DFT results

Calculations on YRhPdGe2 in P4/nmm with r2SCAN yield a L* value of 76, a colour parameter a* of 2, a CIELAB b* of 5 and a chroma in the CIE L*a*b* colour space of 5.

Calculations on FeTa₃B₇ in #63 with r2SCAN yield a L* value of 82, a colour parameter a* of 0.00, a CIELAB b* of 5 and a chroma in the CIE L*a*b* colour space of 5.